First-principles data

Compound & Symmetry & Functional & Chromium electric field gradient (V$_{zz}$) [×10²¹ V/m²] & η$_Q$(Cr) & Absolute value of eQV_zz/h at the chromium nucleus [MHz] & Highest nuclear quadrupole resonance frequency of chromium [MHz] & Chlorine electric field gradient (V$_{zz}$) [×10²¹ V/m²] & η$_Q$(Cl) \\
\hline
Sm$_8$CrTe$_{13}$Cl & Cmc2$_1$, #36 & r2SCAN+rVV10 & -2.09 & 0.20 & 7.56 & 3.81 & 3.24 & 0.78 \\